DFT results

With r2SCAN+rVV10, we obtain for the reaction H2(g) + CH3* → H* + CH4(g) (exchange with a surface group; the molecule's H atom bonds to the surface group's C atom, and the rest of the molecule stays on the surface) at a surface Ga atom on otherwise clean GaAs(110) surface (neighbouring As site occupied by H, cell area 1.35 nm²) (remark: not checked against measurements) an activation energy from the adsorbed state of 1.36 eV, a TS energy vs. separated reactants of 1.28 eV, a reverse barrier from the adsorbed products of 1.52 eV and an Ea,overall incl. desorption (largest energy increase from any state to a later one) of 1.36 eV.
With rev-vdW-DF2//r2SCAN+rVV10, we obtain for HfCl4 adsorbed on a full inhibitor layer of (dimethylamino)trimethylsilane (bound by SiMe3(NMe2) + H* → SiC3H9* + C2H7N; 2.7 per nm²) on a-Al2O3 (7.2 OH/nm²) (1.11 nm² supercell) (remark: not checked against measurements; one patch of a glass that a learned potential made; the slab has a lower form) a ΔE_ads for the molecularly adsorbed state (negative = stable) of -0.51 eV.
Calculations on a neutral Ti atom interacting with a neutral Fe atom in vacuum (lowest-lying electronic state obtained) with scalar-relativistic r2SCAN yield an E_HOMO at R = 1.1 Å of -3.84 eV, an E_HOMO at R = 1.2 Å of -3.86 eV, an E_HOMO at R = 1.3 Å of -3.92 eV, an E_HOMO at R = 1.4 Å of -4.03 eV and an E_HOMO at R = 1.5 Å of -4.17 eV.
With r2SCAN-D4/SMD//B3LYP-D4, we obtain for HCl-induced Si–H bond breaking in the silicon model cluster SiH(SiH3)2–H in water (direct reaction with 1 M pre-associated etchant without forming an adduct, 3 extra explicit solvent waters) (remark: this method missed its lab check; the change with temperature is unreliable) a per-bond log10 TST rate (rate in s⁻¹) for 1 M preassociated etchant at T = 80 °C of -2.8.
With vdW-DF2, we obtain for CF3 on an initially clean (110) surface of RuAl (intact molecule, surface coverage 1.00 nm^-2) (remark: the same calculation in r2SCAN+rVV10 missed its lab check; at best metastable, as a reacted form is lower in r2SCAN+rVV10) an adsorption energy (negative if bound) of -2.07 eV.
With rev-vdW-DF2//r2SCAN+rVV10, we obtain for the etch step (*Si)(*SiH)2SiCl + HCl(g) → (*SiH)2SiCl2 + *SiH (HCl breaking the Si-Si back bond) on (110)-oriented silicon in which every top surface atom carries one H atom (1.25 nm² surface cell) (remark: not checked against measurements) an adsorption energy E_ads before reaction (negative = exothermic) of -0.18 eV and a product energy relative to the separated reactants of -0.44 eV.
Calculations on tantalum (Ta) in Im-3m (compressive loading in the [100] direction, uniaxial stress state) with RPBE (remark: not checked against measurements; the functionals may not fail in the same way) yield an ideal compressive strength (first maximum of the true stress) of 6.80 GPa and a compressive ε_eng at σ_peak of 6 %.
With ωB97M-V//ωB97X-D3(BJ), we obtain for gaseous SiMe3(StBu) (name: (tert-butanethiolato)trimethylsilane) (remark: not checked against measurements) a vertical ionization energy of 8.43 eV, a first adiabatic ionization energy of 8.12 eV and an adiabatic electron affinity EA_ad (anion fragments into a weakly bound complex) of 0.05 eV.